Within r2SCAN ΔSCF on r2SCAN+rVV10 geometries, an N atom (bonded to 2 C and Ta; one of 2 alike) of intact adsorbed Ta(NMe2)5 on amorphous InGaZnO4 with 6.9 OH per nm² (coverage 0.86 per nm²) (remark: its lab check passed, but had no case like this; one small patch, and a learned potential made the glass; the surface is metastable, as it has a lower form; at best metastable, as a reacted form is lower) is found to have a N 1s core ionization energy (relative to the vacuum level of the surface with no adsorbate, calibrated using one experimental peak) of 402.10 eV.

The reaction Hf(NMe2)4 → Hf(NMe2)3* + NMe2* (Hf(NMe2)4 = tetrakis(dimethylamido)hafnium) on Mo(110), with half a layer of O in threefold hollows (2×1) (1.12 nm² cell) was studied in r2SCAN+rVV10 (remark: this method missed its lab check on barriers; from a constrained structure, not a true saddle), where its transition-state energy referenced to the reactants at infinite separation equals 0.24 eV.

Within r2SCAN molecular dynamics, one impact of a neutral 8 eV He atom on bare W(100) (incident along the normal, on a line that passes 1.65 Å from W at the top and 1.80 Å from W at the top, slab at 0 K, depths below the host's highest atom, negative above it) (remark: one trajectory, not a mean) is found to have a ΔE_pot(t = 0.7 fs) of 0.07 eV, a ΔE_pot(t = 4 fs) of 0.26 eV, a ΔE_pot(t = 7.4 fs) of 0.72 eV, a ΔE_pot(t = 11 fs) of 1.75 eV, a ΔE_pot(t = 15 fs) of 3.85 eV and a ΔE_pot(t = 21.4 fs) of 7.35 eV.

Within a mean-field microkinetic model on r2SCAN+rVV10//rev-vdW-DF2 (worse than guessing on published processes), Ir thermal ALD (Ir(EtCp)(CHD)/purge/HI/purge/H2/purge) on Ir(111) (doses: 10 Pa for 2 s then 100 Pa for 10 s then 100 Pa for 10 s, with 5 s purges, chd: 1,3-cyclohexadiene) (remark: this model missed its lab check; the model has no sink for the precursor's carbon, so any that stays limits growth; no growth of Ir; that may be false, as this functional puts deposition too far uphill) is found to have a net GPC (Ir, 100 °C) of 0.00 atoms/nm², a net GPC (Ir, 200 °C) of 0.00 atoms/nm² and a net GPC (Ir, 300 °C) of 0.12 atoms/nm².

S substituting for Ni at the coincidence interface of NiAl(110) with two sheets of graphene (1.04 nm² per solute atom, 9:20 coincidence of surface unit cells, 30° in-plane rotation, strain in graphene of 0.8% and -1.2%) was studied in r2SCAN+rVV10 (remark: not checked against measurements; an idealized interface, with no sites tried inside the graphene), where its surface segregation energy of a substitutional solute from bulk NiAl onto the NiAl fracture surface (< 0 when bound) equals -3.50 eV.

SiH2I2 on Si-terminated tetragonal WSi2(112) was studied in r2SCAN+rVV10//rev-vdW-DF2 (remark: the same calculation in rev-vdW-DF2 missed its lab check on binding energies), where its Gibbs adsorption energy within the harmonic approximation at 200 °C and 10 Pa equals 0.63 eV, its Gibbs adsorption energy within the harmonic approximation at 300 °C and 10 Pa equals 0.88 eV and its Gibbs adsorption energy within the harmonic approximation at 400 °C and 10 Pa equals 1.14 eV.

Within r2SCAN-D4//ωB97X-D3(BJ), the gas-phase dissociative ionization e⁻ + Ta(NtBu)(NEt2)2 → Ta(NtBu)(NEt2) + NEt2⁺ (rearranged) + 2 e⁻ (remark: not checked against measurements) is found to have a reaction threshold energy from thermochemistry at 0 K of 9.18 eV.

Within DD-PBE0, a self-trapped hole center in the peroxide configuration (q = +2) in amorphous In-Ga-Zn oxide (2:1:2 cation ratio) (localized within a few Å of an O site at the valence band maximum, originally coordinated by one Zn (1.98 Å) and two In (2.13, 2.14 Å)) (remark: a learned potential made the glass; not checked against measurements, and a related check on crystals missed; one site in one model) is found to have a (+2/0) level's depth below the conduction band minimum of 1.45 eV and a (+2/0) level relative to the valence band maximum of 1.77 eV.

an Zn atom inserted into amorphous ZrO2 (charge state +2, averaged over cells) was studied in r2SCAN (remark: not checked against measurements; a learned potential made the glass), where its Em (10 Å, from lowest-energy site) equals 2.94 eV.

The reaction Mo(CO)6 → MoC6O6(NH2)* (in which the surface's Si-N bond parts, with what it took from the surface in brackets) at a full inhibitor layer of butanoic acid (bound by nPrCOOH + NH2* → C4H7O2* + NH3; 4.3 per nm²), less one molecule per cell, on a-Si3N4 with 4.3 NH2/nm² and 4.3 NH/nm² (A = 1.16 nm² per cell) was studied in r2SCAN+rVV10 (remark: one patch of a glass that a learned potential made; the slab has a lower form), where its q_Bader of the reacting Si atom at the transition state equals 3.17 e, its q_Bader of the reacting N atom at the transition state equals -1.64 e, its q_Bader of the reacting C atom at the transition state equals 0.92 e and its q_Bader of the reacting O atom at the transition state equals -1.28 e.

Within HSE06, a C dangling bond (backed by three Si, a C adatom over a second-layer C) with added F near the interface of SiO2 on the polar faces of 4H-SiC (0.4 Å into the a-SiO2 from interface 1, (0001) Si face of 4H-SiC in contact with SiO2) (remark: one site in one model; the site was built around H, so may be tight; a lower structure may be missing; not checked against measurements) is found to have a binding energy of F relative to a free F atom (positive if bound), charge state 0 before and after binding of 4.76 eV, an energy gained on binding a free F atom with the Fermi level at the top of the 4H-SiC valence band of 2.27 eV, a F binding energy Eb (free-atom reference, positive if bound, EF at 4H-SiC midgap) of 3.84 eV and an Eb vs. free F atom (EF = Ec of 4H-SiC, > 0 if bound) of 4.76 eV.

Within LAK on r2SCAN geometries, an O atom (neighbours Ga at 1.84 Å (which has 3 O), Zn at 1.96 Å (4 O), Zn at 1.97 Å (4 O), Zn at 2.16 Å (4 O); 2.79 Å from the defect) at an O vacancy (charge +1; the missing O was bonded to 2 Ga and 2 Zn; nearest metals Ga at 1.8 Å, Ga at 1.9 Å, Zn at 2.5 Å, Zn at 2.7 Å and Zn at 3.3 Å) in amorphous In-Ga-Zn oxide (In:Ga:Zn = 1:1:4) (remark: not checked against measurements; a learned potential made the glass; it may ionize in a larger cell; this form is never the stable one in HSE06) is found to have a ¹⁷O Fermi contact term of -55.5 MHz, a smallest-magnitude principal value of the ¹⁷O hyperfine tensor of -45.6 MHz, a ¹⁷O hyperfine coupling Ayy (intermediate-magnitude principal value) of -45.7 MHz and a ¹⁷O hyperfine tensor eigenvalue of greatest magnitude of -75.3 MHz.

Within ωB97X-D3(BJ), gaseous PH2(NH2)⁺ (doublet, cation of: aminophosphine) is found to have a Hirshfeld atomic charge of P of 0.52 e, a Hirshfeld partial charge of each terminal H ligand at the P center of 0.10 e, a Hirshfeld group charge q(NH2) of the amido ligand of 0.29 e, a Hirshfeld Nα − Nβ for the P atom of 0.58, a Hirshfeld Nα − Nβ for each terminal H on the central P of 0.05 and a Hirshfeld spin population of the amido group of 0.32.

Bi on N's site at the I2 stacking fault on (0001) in InN (space group P63mc) (charge 0) was studied in PBEsol on r2SCAN geometries (remark: not checked against measurements), where its segregation energy at the site closest to the fault plane (negative = bound) equals -0.180 eV.

Within RPBE-D3//r2SCAN+rVV10, NH2 adsorbed on α-cristobalite SiO2(101) with 2.4 OSiMe3 and 2.4 OH per nm² (coverage 0.61 per nm², reacted: its N on 1 Si, CH3 came loose from the slab, and in the surface 1 Si-C bond opened) (remark: not checked against measurements; one of several forms of this termination; other products may be lower) is found to have a reactive adsorption energy E_ads vs. gas-phase adsorbate (more negative = stronger binding) of -0.85 eV.

Si–N bond cleavage in SiH2(NH2)-NHSiH3 (a cluster model of H-rich nitride or polysilazane) by HF2⁻ in aqueous solution (3 extra explicit H2O, [etchant] = 1 M, associative pathway) was studied in DLPNO-CCSD(T)/CBS//B3LYP-D4 plus ωB97M-V/SMD solvation (remark: this method missed its lab check; the change with temperature is unreliable; probably overstates the barrier, as another protonated group would leave first; ωB97M-V's Si-N barriers are far below those from measured etch rates), where its log10 of the pseudo-first-order Eyring rate constant per bond in s⁻¹ at 80 °C and 1 mol/L etchant equals 5.0.

CoCp2 adsorbed on Si(100)-(2×1), with one OH and one H on each dimer, and every OH on the same side of the row (coverage 0.85 per nm², intact) was studied in r2SCAN+rVV10 (remark: the gap nearly closes, so it's sensitive to the cell and method), where its Q_Bader(adsorbate), net equals 0.07 e, its vacuum level shift upon adsorption equals -0.39 eV and its absolute value of the Hirshfeld magnetic moment on the adsorbate equals 0.92 μB.

the gas-phase silylation MoCl5 + SiHCl3 → Mo(SiCl3)Cl4 + HCl was studied in CCSD(T)//ωB97X-D3(BJ) (remark: not checked against measurements), where its ΔH_rxn at 298 K equals 44.2 kJ/mol.

Within binary-encounter-Bethe (BEB) theory on Hartree-Fock orbitals with an ωB97M-V threshold, gaseous La(NH2)2 (name: diamidolanthanum) (remark: not checked against measurements; Hartree-Fock's electronic state may differ from DFT's) is found to have a total electron impact ionisation cross-section at 8 eV of 2.41 Å², a total electron impact ionisation cross-section at 10 eV of 3.39 Å², a total electron impact ionisation cross-section at 12 eV of 4.48 Å², a total electron impact ionisation cross-section at 15 eV of 5.97 Å², a total electron impact ionisation cross-section at 20 eV of 8.02 Å² and a total electron impact ionisation cross-section at 30 eV of 10.3 Å².

Within HSE06 on r2SCAN+rVV10 geometries, a free-standing (100) film of 2 cation layers cut from cubic (Fm-3m) HfO2 (bare, held to its symmetry) (remark: not checked against measurements; keeps its phase only while its symmetry is held) is found to have an E_surf (mean of both faces) of 2.94 J/m2, a ΔE vs. bulk monoclinic (P21/c) of 2571.6 meV per cation and an abs. face-to-face vacuum-level offset of 0.00 eV.

Within HSE06 on r2SCAN geometries, ZnO:Si (P6₃mc) with [Si] = 8.8×10²⁰ cm⁻³ (2.08% of Zn sites) (neutral dopants in a periodic supercell, undoped r2SCAN lattice parameters, without SOC) (remark: not checked against measurements) is found to have a Fermi level position above the conduction band edge of the undoped host in the rigid-band approximation (RBA) at the same electron count of 1.443 eV and a Fermi-level density of states N(EF) for the same number of electrons in rigid host bands of 2.5e+21 per eV per cm³.

H adsorbed on clean Al(110), coverage 26.7 nm⁻² (surface area of 0.90 nm² per cell) was studied in r2SCAN+rVV10 (remark: a rebuilt layer, which a real surface needn't reach; from a provisional projection), where its ICOHP_avg before modification (unbroken backbonds to Al neighbors, lifted surface Al coordinated to 6 added H) equals -2.69 eV and its ICOHP_avg of the unbroken back bonds to Al following modification (raised surface Al bearing 6 added H) equals -1.14 eV.

The reaction Ru(tmm)(CO)3 → Ru(tmm)(CO)2* + CO (Ru(tmm)(CO)3 = tricarbonyl(trimethylenemethane)ruthenium) at a full inhibitor layer of trimethoxy(propyl)silane (bound by Si(nPr)(OMe)3 + H* → SiC5H13O2* + CH4O; 2.3 per nm²) on hydroxylated (-111) surface of monoclinic ZrO2, with 4.5 bridging OH groups per nm² (A = 1.33 nm² per cell) was studied in optB88-vdW//r2SCAN+rVV10 (remark: not checked against measurements; from a constrained structure, not a true saddle), where its transition-state energy referenced to the reactants at infinite separation equals 4.91 eV, its activation energy Ea referenced to the adsorbed state equals 5.49 eV and its transition-state energy difference between the inhibited and uninhibited surfaces (inhibited − uninhibited, each at its best site) equals 4.28 eV.

gaseous WHF3 (name: trifluorohydridotungsten) was studied in binary-encounter-Bethe (BEB) theory on Hartree-Fock orbitals with an ωB97M-V threshold (remark: not checked against measurements; Hartree-Fock's electronic state may differ from DFT's), where its total electron impact ionisation cross-section at 10 eV equals 0.0922 Å², its total electron impact ionisation cross-section at 12 eV equals 0.308 Å², its total electron impact ionisation cross-section at 15 eV equals 0.682 Å², its total electron impact ionisation cross-section at 20 eV equals 1.64 Å², its total electron impact ionisation cross-section at 30 eV equals 3.97 Å² and its total electron impact ionisation cross-section at 50 eV equals 6.22 Å².

SiCl3CH3 on CsCl-structured RuSi(110), mixed Ru/Si termination was studied in r2SCAN+rVV10//rev-vdW-DF2 (remark: the same calculation in rev-vdW-DF2 missed its lab check on binding energies), where its Gibbs adsorption energy within the harmonic approximation at 200 °C and 10 Pa equals 0.60 eV, its Gibbs adsorption energy within the harmonic approximation at 300 °C and 10 Pa equals 0.84 eV and its Gibbs adsorption energy within the harmonic approximation at 400 °C and 10 Pa equals 1.08 eV.

a free pair of neutral scandium and manganese atoms (ΔE = E_pair − ΣE_atom, lowest electronic state identified) was studied in scalar-relativistic ωB97M-V (remark: not checked against measurements), where its pair interaction energy at an interatomic distance of 1.1 Å equals 34.41 eV, its pair interaction energy at an interatomic distance of 1.2 Å equals 20.51 eV, its pair interaction energy at an interatomic distance of 1.3 Å equals 12.18 eV, its pair interaction energy at an interatomic distance of 1.4 Å equals 7.082 eV, its pair interaction energy at an interatomic distance of 1.5 Å equals 4.346 eV and its pair interaction energy at an interatomic distance of 1.6 Å equals 2.893 eV.

gaseous S(NH2)2 (name: diamidosulfur) was studied in binary-encounter-Bethe (BEB) theory on Hartree-Fock orbitals with an ωB97M-V threshold (remark: not checked against measurements), where its electron-impact ionisation rate coefficient for Maxwellian electrons at kT = 2 eV equals 3.3e-16 m³/s, its electron-impact ionisation rate coefficient for Maxwellian electrons at kT = 3 eV equals 2.3e-15 m³/s, its electron-impact ionisation rate coefficient for Maxwellian electrons at kT = 5 eV equals 1.3e-14 m³/s and its electron-impact ionisation rate coefficient for Maxwellian electrons at kT = 10 eV equals 6.3e-14 m³/s.

Within r2SCAN, an O atom (bonded to 3 In and 1 Ga; 3.90 Å from the defect) at interstitial H (charge -1; as a hydroxyl; nearest metals Ga at 2.4 Å, Ga at 2.5 Å, In at 2.7 Å, In at 2.7 Å and Ga at 2.7 Å) in amorphous In-Ga oxide (In:Ga = 1:1) (remark: such values missed their lab check; a learned potential made the glass; metals trap two of the electrons, and in HSE06 such forms are almost never as stable as charge +1; includes a lasting rearrangement of the glass) is found to have a C_Q (e²qQ/h) of ¹⁷O of 2.18 MHz and an asymmetry parameter η of the electric field gradient tensor of 0.83.

CH3N(C)CH adsorbed on Ru(0001) was studied in RPBE//rev-vdW-DF2 (remark: the same calculation in rev-vdW-DF2 missed its lab check), where its E_f [CH4(g)/NH3(g)/H2(g) reference] equals 4.61 eV.

Within r2SCAN+rVV10, polar o-ZrO2 co-doped on the cation sublattice with Y (6.25%) and Nb (6.25%) ((001) layer under equibiaxial strain of 0%, one Zr28Y2Nb2O64 special quasi-random cell, domain-wall-free polarization reversal through the tetragonal phase) (remark: this method missed its lab check; real films switch at far lower fields) is found to have a forward intrinsic coercive field (maximum-slope estimate from the switching path) of 8.8 MV/cm and an Ec,int from the path's maximum slope, backward direction of 8.6 MV/cm.

Within r2SCAN+rVV10, germanium-doped Hf0.5Zr0.5O2 in the polar Pca2_1 phase, Ge on 6.25% of cation sites (+2% biaxial strain relative to the polar phase's (001) plane, lowest-energy orientation for this phase, one Hf15Zr15Ge2O64 SQS cell) (remark: not checked against measurements) is found to have a min(apc, bpc, cpc) of 4.967 Å, an intermediate edge length of the pseudocubic cell of 5.118 Å and a largest of the three pseudocubic cell lengths of 5.383 Å.

the gas-phase reaction Si(CH3)3(OCH3) + SiF(OH)(OSiH3)2 → Si(CH3)3(OSiF(OSiH3)2) + CH3OH (second reactant: a molecular model of a silanol beside a fluoride; surface modeled: silica) was studied in ωB97M-V//ωB97X-D3(BJ), where its quantum tunnelling correction factor at 100 °C from the Eckart model for the highest transition state equals 1, its quantum tunnelling correction factor at 200 °C from the Eckart model for the highest transition state equals 1, its quantum tunnelling correction factor at 300 °C from the Eckart model for the highest transition state equals 1 and its quantum tunnelling correction factor at 400 °C from the Eckart model for the highest transition state equals 1.